First-principles data

Compound & Case & Method & Remark & Energy change on reactive adsorption of the gas-phase molecule (negative if exothermic) [eV] \\
\hline
AsH$_{3}$ adsorbed on bare rutile-phase SnO$_{2}$(110) & coverage 0.78 per nm², reacted: split into AsH2 (on O) and H (on O), 1 As-H bond opened & r2SCAN+rVV10 & not checked against measurements; electrons probably enter the slab's conduction band, so it's sensitive to the cell and method; depends on the slab's thickness; other products may be lower & -1.82 \\
HBr on clean monoclinic ZrO$_{2}$($\bar{1}$11) & coverage 0.75 per nm², reacted: split into Br (on Zr) and H (on O), 1 Br-H bond opened & RPBE-D3//r2SCAN+rVV10 & not checked against measurements; other products may be lower & -1.81 \\
SiH$_{3}$Cl on clean Si(100)-p(2×2) with buckled dimers & coverage 0.85 per nm², reacted: split into SiH3 (on Si) and Cl (on Si), 1 Si-Cl bond opened & HSE06-D3//r2SCAN+rVV10 & the same calculation in r2SCAN+rVV10 missed its lab check; other products may be lower & -2.44 \\
Al$_{2}$Cl$_{6}$ adsorbed on hydroxylated α-cristobalite SiO$_{2}$(101) with 4.9 single Si–OH groups per nm² & coverage 0.61 per nm², reacted: split into 2 × AlCl3 (on O), 2 Al-Cl bonds opened & r2SCAN+rVV10 & this method missed its lab check; other products may be lower & -1.90 \\
trifluoroacetylacetone (enol) adsorbed on Si0.5Ge0.5(100)-(2×1), with one H on each dimer atom & coverage 0.82 per nm², reacted: C5H6O2F3 (with H from the surface, on Si) & ωB97M-V//r2SCAN+rVV10 & not checked against measurements; one random arrangement of the alloy; other products may be lower & -1.48 \\
atomic O adsorbed on β-Si3N4(0001) with 6.0 Cl and 6.0 NH per nm² & coverage 0.67 per nm², reacted: OCl (with Cl from the surface, on Si) & RPBE-D3//r2SCAN+rVV10 & not checked against measurements; other products may be lower & -2.68 \\
Hf(NMe2)4 adsorbed on hydroxylated monoclinic HfO2(001), with 7.6 bridging OH per nm² & coverage 0.95 per nm², reacted: HfC8H25N4 (with H from the surface, on Hf and O) & ωB97M-V//r2SCAN+rVV10 & not checked against measurements; other products may be lower & -3.23 \\
CF3 adsorbed on Ru(0001), with a full layer of H in fcc hollows & coverage 0.99 per nm², reacted: CHF3 (with H from the surface, unbound) & rev-vdW-DF2 & not checked against measurements; other products may be lower & -2.04 \\
XeF$_{2}$ on the bare surface of amorphous InGaZnO$_{4}$ & coverage 0.86 per nm², reacted: split into Xe (on Zn) and 2 × F (on Ga), 2 Xe-F bonds opened & r2SCAN+rVV10 & not checked against measurements; one small patch, and a learned potential made the glass; other products may be lower & -2.98 \\
HCl adsorbed on bare rutile TiO2(110) & coverage 0.87 per nm², reacted: split into Cl (on Ti) and H (on O), 1 Cl-H bond opened & rev-vdW-DF2//r2SCAN+rVV10 & not checked against measurements; depends on the slab's thickness & -1.33 \\
HCOOH-adsorbed hydroxylated bixbyite Y$_{2}$O$_{3}$ (111) surface, 3.1 bridging OH groups/nm² & coverage 0.52 per nm², reacted: split into CHO2 (on Y) and H (on O), 1 O-H bond opened & HSE06-D3//r2SCAN+rVV10 & not checked against measurements; other products may be lower & -2.76 \\
atomic N on free-standing single-layer WS$_{2}$ & coverage 0.72 per nm², reacted: NS (with S from the surface, on W) & HSE06-D3//r2SCAN+rVV10 & not checked against measurements; other products may be lower & -2.52 \\
ZnEt2 adsorbed on bare wurtzite ZnO(10-10) & coverage 0.54 per nm², reacted: split into ZnC2H5 (on O) and C2H5 (on Zn), 1 Zn-C bond opened & HSE06-D3//r2SCAN+rVV10 & not checked against measurements; other products may be lower & -1.77 \\
GaMe3-adsorbed clean Pt(111) slab & coverage 0.94 per nm², reacted: split into GaCH3 (on Pt) and 2 × CH3 (on Pt), 2 Ga-C bonds opened & rev-vdW-DF2 & the same calculation in r2SCAN+rVV10 missed its lab check & -3.40 \\
O3 adsorbed on TiN(111), with a full layer of O in the places of the next N & coverage 1.08 per nm², reacted: split into O (on Ti) and O2 (on Ti), 1 O-O bond opened & r2SCAN+rVV10 & not checked against measurements; an idealized termination; other products may be lower & -6.03 \\
XeF$_{2}$ on the bare (001) surface of TiSi$_{2}$ in the C54 structure & coverage 0.64 per nm², reacted: split into Xe (on Ti) and 2 × F (on Ti), 2 Xe-F bonds opened & optB88-vdW & not checked against measurements; the thin slab distorts; the surface is metastable, as it has a lower form & -8.64 \\
TaCl$_{5}$ on an otherwise clean W(110) surface & coverage 0.88 per nm², reacted: split into TaCl4 (on W) and Cl (on W), 1 Ta-Cl bond opened & rev-vdW-DF2 & the same calculation in r2SCAN+rVV10 missed its lab check; other products may be lower & -5.02 \\
H$_{2}$S on an otherwise clean Ni(111) surface & coverage 1.20 per nm², reacted: split into S (on Ni) and 2 × H (on Ni), 2 S-H bonds opened & vdW-DF2 & the same calculation in r2SCAN+rVV10 missed its lab check; other products may be lower & -1.97 \\
O$_{2}$ on a distorted clean cubic TaN(100) surface & coverage 0.65 per nm², reacted: split into 2 × O (on Ta), 1 O-O bond opened & RPBE & the same calculation in r2SCAN+rVV10 missed its lab check; the thin slab distorts; the surface is metastable, as it has a lower form; other products may be lower & -7.82 \\
SiH(NMe2)3 adsorbed on bare β-Ga2O3(010) & coverage 0.73 per nm², reacted: split into SiC4H12N2 (on Ga and O), H (on Ga) and C2H6N (on Ga), 1 Si-H and 1 Si-N bonds opened & RPBE-D3//r2SCAN+rVV10 & not checked against measurements; the surface is metastable, as it has a lower form; other products may be lower & -3.06 \\
AlMe3 adsorbed on bare α-Al2O3(0001) & coverage 0.73 per nm², reacted: split into AlCH3 (on O) and 2 × CH3 (on Al), 2 Al-C bonds opened & rev-vdW-DF2//r2SCAN+rVV10 & not checked against measurements; counts from the monomer, though the vapour can be largely dimers; other products may be lower & -4.11 \\
RuO4 adsorbed on bare Mo(110) & coverage 0.89 per nm², reacted: split into RuO (on Mo) and 3 × O (on Mo), 3 Ru-O bonds opened & rev-vdW-DF2 & the same calculation in r2SCAN+rVV10 missed its lab check; other products may be lower & -11.91 \\
Si$_{2}$H$_{6}$ adsorbed on a freestanding MoS$_{2}$ monolayer with one S vacancy per 16 top-layer S sites & coverage 0.72 per nm², reacted: split into SiH2 (on Mo) and SiH4 (unbound), 1 Si-H and 1 Si-Si bonds opened and 1 Si-H bond formed & rev-vdW-DF2//r2SCAN+rVV10 & not checked against measurements; other products may be lower & -1.12 \\
SiH4 adsorbed on bare 4H-SiC(11-20) & coverage 0.93 per nm², reacted: split into SiH3 (on C) and H (on Si), 1 Si-H bond opened & RPBE-D3//r2SCAN+rVV10 & the same calculation in r2SCAN+rVV10 missed its lab check; other products may be lower & -2.65 \\
O3 adsorbed on bare GaN(10-10) & coverage 1.01 per nm², reacted: split into O2 (on Ga) and O (on N), 1 O-O bond opened & rev-vdW-DF2//r2SCAN+rVV10 & not checked against measurements; other products may be lower & -2.74 \\
diethylzinc on a clean cobalt (0001) surface & coverage 0.68 per nm², reacted: split into ZnC2H5 (on Co) and C2H5 (on Co), 1 Zn-C bond opened & vdW-DF2 & the same calculation in r2SCAN+rVV10 missed its lab check; other products may be lower & -0.99 \\
(benzene)(1,3-cyclohexadiene)ruthenium adsorbed on bare RuAl(110) & coverage 1.00 per nm², reacted: split into RuC12H13 (on Al and Ru) and H (on Ru), 3 Ru-C and 1 C-H bonds opened & rev-vdW-DF2 & the same calculation in r2SCAN+rVV10 missed its lab check; other products may be lower & -2.97 \\
SiMeCl3 adsorbed on bare Ge(100), with buckled dimers (p(2×2)) & coverage 0.78 per nm², reacted: split into SiCH3Cl2 (on Ge) and Cl (on Ge), 1 Si-Cl bond opened & r2SCAN+rVV10 & this method missed its lab check; other products may be lower & -1.68 \\
TiCl$_{4}$ on bare C-type (bixbyite) In$_{2}$O$_{3}$(111) & coverage 0.56 per nm², reacted: split into TiCl3 (on In and O) and Cl (on In), 1 Ti-Cl bond opened & ωB97M-V//r2SCAN+rVV10 & not checked against measurements; other products may be lower & -3.35 \\
SiH3(NMe2) adsorbed on bare Pd(111) & coverage 0.95 per nm², reacted: split into SiC2H7N (on Pd) and 2 × H (on Pd), 2 Si-H bonds opened & rev-vdW-DF2 & the same calculation in r2SCAN+rVV10 missed its lab check & -3.49 \\